## P$\bar{6}$m2 MoC(11$\bar{2}$0)/R$\bar{3}$m B(10$\bar{1}$1) interface
r2SCAN+rVV10 results
remark: this method failed a lab check: work of separation
work of interfacial separation: 4.31 J m⁻²

## LuPb/Al$_{2}$O$_{3}$ interface
r²SCAN results
remark: a learned potential made the glass
vacuum work function of the separated metal slab: 3.31 eV
unrelaxed W$_{ad}$: 1.90 J m⁻²

## P6$_{3}$/mmc WS$_{2}$(0001)/P6$_{3}$/mmc MoTe$_{2}$(0001) interface, coincidence cell 2
r2SCAN+rVV10 results
work of interfacial separation: 0.315 J m⁻²
d$_{min}$ (film–substrate): 3.61 Å
potential step due to the interface dipole: 0.0571 eV

## Amm2 BaTiO3(100) on Pm-3m BaSnO3(110), fit 3
r2SCAN+rVV10 results
work of interfacial separation: 1.35 J m⁻²
d$_{min}$ (film–substrate): 1.94 Å
potential step due to the interface dipole: 0.331 eV

## C2/c Lu$_{2}$SiO$_{5}$(11$\bar{1}$)/Fm$\bar{3}$m Mg$_{2}$Si(111) junction
r2SCAN+rVV10 with HSE06 band edges results
barrier height for holes going from Lu$_{2}$SiO$_{5}$ to Mg$_{2}$Si: -5.13 eV
barrier height for electrons going from Mg$_{2}$Si to Lu$_{2}$SiO$_{5}$: 0.854 eV

## P$\bar{3}$m1 HfS$_{2}$(0001)/R$\bar{3}$ ZnPdF$_{6}$(0001) interface
r2SCAN+rVV10 results
work of interfacial separation: 0.294 J m⁻²
d$_{min}$ (film–substrate): 2.89 Å
potential step due to the interface dipole: -1.60 eV

## C2/m SrBi$_{2}$O$_{4}$(100)/Cmcm Ta$_{3}$N$_{5}$(001) junction
r2SCAN+rVV10 with HSE06 band edges results
barrier height for holes going from SrBi$_{2}$O$_{4}$ to Ta$_{3}$N$_{5}$: -2.10 eV
barrier height for electrons going from Ta$_{3}$N$_{5}$ to SrBi$_{2}$O$_{4}$: -0.804 eV

## P63/mmc Be(0001) on Pm-3m LaAlO3(110), fit 2
r2SCAN+rVV10 with HSE06 band edges results
remark: this method failed a lab check: a barrier's change between two metals on one substrate
barrier height Φ$_{Bn}$: 0.541 eV
barrier height Φ$_{Bp}$: 4.33 eV

## Fm$\bar{3}$m AgBr(110)/P3$_{2}$21 SiO$_{2}$(01$\bar{1}$1) junction
r2SCAN+rVV10 with HSE06 band edges results
barrier height for holes going from AgBr to SiO$_{2}$: 2.87 eV
barrier height for electrons going from SiO$_{2}$ to AgBr: -3.05 eV

## B2 YRh (Pm$\bar{3}$m)
r²SCAN results
net magnetic moment μ: 0.00 μ_B/atom

## R$\bar{3}$m Bi$_{2}$GeTe$_{4}$(0001)/P$\bar{3}$m1 SrMg$_{2}$As$_{2}$(0001) interface
r2SCAN+rVV10 results
work of interfacial separation: 0.472 J m⁻²
d$_{min}$ (film–substrate): 2.95 Å
potential step due to the interface dipole: 0.371 eV

## Si$_{0.03125}$Ge$_{0.96875}$/Ge heterojunction on a (001) Si$_{0.375}$Ge$_{0.625}$ substrate
HSE06 + spin-orbit coupling results
barrier height for electrons going from Si$_{0.03125}$Ge$_{0.96875}$ to Ge: -0.00329 eV
barrier height for holes going from Si$_{0.03125}$Ge$_{0.96875}$ to Ge: -0.0309 eV
calculated bandgap of Si$_{0.03125}$Ge$_{0.96875}$: 0.729 eV
calculated bandgap of Ge: 0.695 eV